First-principles data

With HSE06+D3, we obtain for Ag2CdGeTe2Se2 [#5] a cell volume per atom of 27.8 Å³ per atom. With r²SCAN+rVV10, we obtain for SmRhBi [#62] a ρ of 11.22 g cm⁻³, an E_hull (compound itself excluded from the hull) of 7 meV/atom and a N(E_F) of 0.55 per eV per atom. With DD-r²SCANH with spin-orbit coupling, we obtain for BaMg5Sb4 [#164] a calculated VBM–CBM gap of 0.96 eV. With DFT-r2SCAN, we obtain for a (001)-oriented Sc3IrSi3 surface [#62] a work function of 3.48 eV. Calculations on Zn3Al2S6 [#146] with the study of doping limits (r²SCAN, against HSE06's band edges) yield an n-type pinning energy below the CBM of 1.04 eV and a Fermi-level limit for hole doping, measured upward from the top of the valence band of 0.99 eV. Calculations on Zn8GaAl15O32 [#166] with r²SCANh yield a calculated VBM–CBM gap of 5.67 eV. Calculations on NiNb3S6 [P6322] with DFT-r2SCAN yield a maximum local magnetic moment of 1.21 Bohr magnetons, a μ_0M_s of 0.00 T, an absolute value of the spin polarization at E_F of 0.00 % and an energetic preference for ferromagnetism over the lowest-lying alternative ordering of -14 meV per magnetic atom. With r²SCAN+rVV10, we obtain for Ba2S3 [#109] a ΔE_f of -1.96 eV atom⁻¹.